Computed values

InS (space group Pnnm), +3% uniaxial strain along [100], other dimensions held by TASK -> electron effective mass m* 0.80 m_e [experimental value: unstrained InS (orthorhombic, Pnnm): electron mass = 0.4 m_e]
Li₃PSe₄ (space group Pmn2₁), -2.4% biaxial strain in (010), no Poisson relaxation by HSE06 (remark: doubtful) -> electron effective mass m* 0.60 m_e
GaBiO₂S (space group P4mm) by PBEsol -> electron effective mass m* 0.29 m_e
GaTaO4 (space group P1) by r²SCAN -> electron effective mass m* 1.44 m_e